DFT results

DFT (r2SCAN) gives SrMg9Al3 (C2/m) a calculated band gap of 0.00 eV.

DFT (r2SCAN) predicts that PtCoMnNb (#47) has an elastic stiffness C44 of 125 GPa, an elastic stiffness C55 of 98.8 GPa and an elastic stiffness C66 of 132 GPa.